crystal	space group	system	method	remark	highest phonon wavenumber at q = 0 (without LO–TO splitting) [cm⁻¹]
Ag2GeLaSi	I4mm	-	HSE06 hybrid DFT	without LO-TO splitting	357
CaTe3Y2	P-3m1	-	GGA-PBEsol	without LO-TO splitting	186
AlBiCl6	P312	-	rVV10	without LO-TO splitting	323
C2TaTi2V	Cm	-	PET-OMat-S (machine-learned potential)	without LO-TO splitting	713
PdTe4Zr	P-3m1	-	PET-OMat-S (machine-learned potential)	without LO-TO splitting	218
AuPdSn4	P4/mmm	-	GGA-PBEsol	without LO-TO splitting	154
Na2ZnGeCl6	R3	-	r2SCAN meta-GGA	without LO-TO splitting	342
AgAu2Zn	Fm-3m	at 16 GPa	optB88-vdW	without LO-TO splitting	183